DFT results

Calculations on the titanium vanadium boride TiV₂B₄ [Immm] with PBEsol yield a calculated energy gap of 0.0 eV. With r2SCAN, we obtain for neutral V_Co in cobalt copper aluminum silicide Co₅Cu₃Al₇Si [R3m] (Co-rich conditions) a defect formation energy of 0.3 eV. Calculations on the thallium rhenium oxide TlReO₃ [Cmcm] with r2SCAN yield a mass density of 9.34 g/cm3, an E_compound − E_competing phases of 39 meV atom⁻¹, an atomization energy per atom of 5.09 eV/atom and a density of states at the Fermi level of 0.13 per eV per atom. Calculations on the titanium aluminum nitride Ti₃AlN [Cmcm] with r2SCAN yield a mean atomic volume of 14 Å3/atom. Calculations on Rb2PaTaO6 [P63/mmc] with r2SCAN yield a net magnetic moment μ of 0.0 μB per atom. Calculations on Cu₆AgCa₇O₁₂Cl₄ [P1] with r²SCAN+rVV10 yield a maximum atomic magnetic moment μ_max of 0.49 μB, a saturation magnetization of 0.02 T and an absolute value of the spin polarization at EF of 28 %. With B3LYP, we obtain for the calcium tin ruthenium oxide Ca₁₅Sn₁₆RuO₄₈ [R3] a net magnetic moment μ of 0.1 μB per atom. With r²SCAN+rVV10, we obtain for SrCa3Se4 [P63mc] a mean atomic volume of 27 Å3/atom. Calculations on the calcium nickel hafnium oxide CaNiHf₂O₇ [Cmcm] with r²SCAN+rVV10 yield a mass density of 7.87 g/cm3 and an atomization energy per atom of 6.70 eV/atom. Calculations on the Rh-Ag compound RhAg₃ [Cmmm] (spin polarisation off) with r2SCAN yield a mean atomic volume of 16 Å3/atom. With r2SCAN, we obtain for AlCaGeN₃ [Cc] a net magnetic moment μ of 0.0 μB per atom. Calculations on the scandium indium oxide Sc₃InO₆ [Ia3̄] with HSE06 yield a calculated minimum vertical gap between the valence and conduction bands of 4.80 eV, a bandgap calculated with spin–orbit coupling (SOC) of 4.70 eV, a mass density of 4.72 g/cm3 and an E_compound − E_competing phases of 20 meV atom⁻¹.